First-principles data

At the PBEsol on HSE06 geometries level, Ti on Si's site in diamond cubic Si [Fd-3m] (charge -1, spin 1/2, about D2d symmetry, nucleus: Si with 4 Si at 2.35 to 2.36 Å, 7.71 Å from the atom with the most spin, mean of 4 alike) (remark: sensitive to the k-mesh) shows a N↑ − N↓ in the atom's Voronoi cell of 0.000 electrons.